According to r²SCAN, Mo2VSi2 (P4/mbm) (+2.4% biaxial strain in the (001) plane) has a unit-cell edge length a of 6.611 angstrom, a c-axis lattice parameter of 3.257 angstrom, a crystal density of 6.977 g/cc, a nearest-neighbor distance averaged over all atoms of 2.514 angstrom, a minimum distance from V to its nearest neighbors of 2.579 angstrom and a maximum distance from V to its first-shell neighbors of 2.579 angstrom. At the r2SCAN+rVV10 level, GaScY6N8 (No. 10) shows a m_h* (harmonic average over directions) of 0.419 m_0. At the r²SCAN level, Cd5FeZr6 (No. 71) (in the Zr6FeZn5 lattice) shows a density of states N(E) averaged over approximately E_F ± 0.4 eV of 0.548 states/eV per atom. At the SevenNet-0 (machine-learned potential) level, BaLiZnAl (R3m) shows an average volume per atom of 26.0 Å^3/atom.